Simulation summary

Calculations on the gas-phase ion-pair formation e⁻ + GaH2(SMe) → GaH2⁺ + SMe⁻ + e⁻ with r²SCAN-D4//ωB97X-D3(BJ) (remark: not checked against measurements) yield a thermochemical threshold energy at 0 K of 8.93 eV.
With CCSD(T)//ωB97X-D3(BJ), we obtain for the gas-phase ion-pair formation e⁻ + TaHF2 → TaF2⁺ + H⁻ + e⁻ (remark: not checked against measurements; a ground state's spin is unsure) a thermochemical threshold energy at 0 K of 10.52 eV.
With r²SCAN-D4//ωB97X-D3(BJ), we obtain for the gas-phase dissociative ionization e⁻ + InCl2(OPh) → InCl(OPh)⁺ (rearranged) + Cl + 2 e⁻ (remark: not checked against measurements) a thermochemical threshold energy at 0 K of 11.11 eV.
With r²SCAN-D4//ωB97X-D3(BJ), we obtain for the gas-phase ion-pair formation e⁻ + nBuNH2 → CH3CH2CH2CH2NH⁺ (rearranged) + H⁻ + e⁻ (parent molecule: butylamine) (remark: not checked against measurements) a thermochemical threshold energy at 0 K of 8.57 eV.